DFT results

crystal  symmetry  functional  electronic density of states near the Fermi level (within about 0.2 eV) [states/eV per atom]  average v<sub>F</sub> [10⁵ m/s]  spin polarisation near the Fermi level [%]  highest spin moment of any atom [μB]
intermetallic FePt<sub>2</sub>Pd  Pmmm  WC  0.983  3.591  1.85  3.059